According to RPBE at r2SCAN's lattice, the C_Si–Al_Si complex in 4H-silicon carbide (4H polytype, charge -1, C1 symmetry) has a mean C–C distance (defect C to 3 neighbours) of 1.653 Å.
According to r2SCAN+rVV10, single Cs atom on unsupported graphene with a six-carbon hole (one ring) functionalized with F, one per rim atom on all 6 rim atoms (remark: not checked against measurements) has a through-sheet diffusion barrier from where the atom lands of 3.52 eV.
According to HSE06 on r2SCAN geometries, an O atom (neighbours Ga at 1.84 Å (which has 4 O), Ga at 1.84 Å (4 O), Zn at 2.03 Å (4 O); 2.49 Å from the defect) at interstitial H (charge 0; as H on metal; nearest metals Zn at 1.7 Å, Zn at 1.8 Å, Ga at 3.2 Å, Ga at 3.3 Å and Ga at 3.3 Å) in amorphous gallium-zinc oxide (1:1 Ga:Zn) (remark: a learned potential made the glass; the structure isn't a minimum in HSE06; this form is never the stable one in HSE06) has a ¹⁷O isotropic hyperfine coupling constant of -31.4 MHz, a ¹⁷O hyperfine principal value (smallest in magnitude) of -19.0 MHz, a ¹⁷O hyperfine tensor eigenvalue of second-largest magnitude of -19.2 MHz and a principal ¹⁷O hyperfine coupling constant of largest magnitude of -56.0 MHz.
At the PBEsol on rescaled r2SCAN geometries level, a freestanding 1.06-nm-diameter nanowire oriented along the [100] direction of cubic tantalum in No. 229 (16 atoms per repeat) (remark: this method missed its lab check on elements' work functions; run without spin, though it may be magnetic) shows a work function of 4.09 eV.
At the r2SCAN-D4//ωB97X-D3(BJ) level, the ligand-exchange pathway from HfI4 + SiH2Cl2 to HfClI3 + SiH2ClI in the gas phase (remark: not checked against measurements) shows a H(TS) − H(separated reactants) at 298 K on the singlet (S = 0) surface of 80.4 kJ/mol.
According to RPBE//r2SCAN+rVV10, the reaction Si2H6(g) → Si2H5* + H* (dissociative adsorption; Si2H5 goes to the Ga atom and H to the Si atom) at the two atoms of one dimer (bare Si and bare Ga) on clean Si(001)-2×1 (2.36 nm² cell) (remark: not checked against measurements) has a precursor-state adsorption energy before reaction (negative = bound) of 0.08 eV and a best-site reaction energy, separated reactants to product (best of the sites found) of -1.00 eV.
According to ωB97M-V//ωB97X-D3(BJ), the gas-phase dissociative electron attachment e⁻ + TeMe(SMe) → TeMe + SMe⁻ (remark: not checked against measurements) has a thermochemical reaction threshold ΔE(0 K) of 0.29 eV.
At the r²SCAN level, an H atom (neighbours Ga at 1.57 Å (which has 4 O); nearest O at 2.77 and 2.83 Å) at an O vacancy holding one H (charge +1; as H on metal; the missing O was bonded to 2 Ga and 1 Zn; nearest metals Ga at 1.9 Å, Zn at 2.4 Å, Ga at 2.9 Å, Ga at 3.0 Å and In at 3.5 Å) in amorphous InGaZnO4 (remark: such values missed their lab check, which had only other elements; a learned potential made the glass) shows a C_Q(²H) of 0.072 MHz and a quadrupolar asymmetry of 0.00.